[r2SCAN meta-GGA] WSi (P213): D_calc = 12.26 g/cc, decomposition energy (negative if stable) = 75 meV per atom, cohesion energy = 6.48 eV/atom, density of states at the Fermi level = 0.52 per eV per atom
[r2SCAN+rVV10] Rb3Au3As2 (R-3m): D_calc = 7.09 g/cc, decomposition energy (negative if stable) = -66 meV per atom, cohesion energy = 3.05 eV/atom
[r2SCAN+rVV10] RhScSi (Pnma): net magnetization = 0.00 μ_B/atom
[DFT (PBEsol)] PbYb (P4/mmm): intrinsic (phonon-limited) resistivity along the easy transport direction at 300 K = 10.61 μΩ-cm, ratio of the resistivity along the least conductive direction to that along the most conductive = 2.64, Ziman resistivity ρe-ph at T = 77 K = 3.07 μΩ-cm, phonon-limited TCR at 300 K = 0.339 % per K, electron mean free time in the Drude model at 300 K = 15.3 fs, plasma frequency (PBEsol) = 4.89 eV
[DFT (PBEsol)] AlLaSi2 (P-3m1): bulk resistivity at room temperature = 25.8 μΩ-cm
[r2SCAN+D4] HoI3O9 (R-3): D_calc = 5.60 g/cc, decomposition energy (negative if stable) = 23 meV per atom; vs measured: HoI3O9 (phase not stated): density 5.92 g/cm³ (calculated X-ray density)
[HSE06 hybrid DFT] AlCuI4 (I-4): calculated energy gap = 3.84 eV
[r2SCAN meta-GGA] CoH3La (Pm-3m): cell volume per atom = 10.0 Å³ per atom
[HSE06 hybrid DFT] GaPN2 (P21): calculated energy gap = 2.91 eV
[r2SCAN+rVV10] CrSe6Sn2Tl (C2/m): D_calc = 5.62 g/cc, decomposition energy (negative if stable) = 20 meV per atom, cohesion energy = 3.47 eV/atom, density of states at the Fermi level = 0.03 per eV per atom
[r2SCAN meta-GGA] Cs2F7GeK (P4/mbm): cell volume per atom = 19.0 Å³ per atom
[r2SCAN meta-GGA] Cu2GeTe2 (P-3m1): E_f = 0.04 eV/atom